First-principles data

We ran DFT-PBE on monoclinic Nb2YLaO8 [C2] (strained +2.25% in shear between [001] and [010]) and found that its theoretical min. direct gap is 3.812 eV.